DFT results

1. H-transfer step from adsorbed CHCH2CH2C to the Ru(0001) surface, CHCH2CH2C* → CCH2CH2C* + H*: optB88-vdW//rev-vdW-DF2 (remark: not checked against measurements) reaction energy (each species adsorbed separately) -0.43 eV